Crystal, Space group, Case, Functional, Mean nearest-neighbour distance [Å], Film thickness measured between the outermost atomic centers [Å], Shortest interatomic distance [Å]
ordered K0.8Na0.2Cl (11-20) surface, No. 166, d_slab = 6.6 Å, PBE, 3.021, 4.480, 2.769